Simulation summary

formula, symmetry, case, theory, formation energy E_f [eV]
Ni9Al2Ge, P4/mmm, "neutral Ni vacancy (site 1 of 4), 48-atom cell, from the pure elements", PET-OMat-S (machine-learned potential), 1.1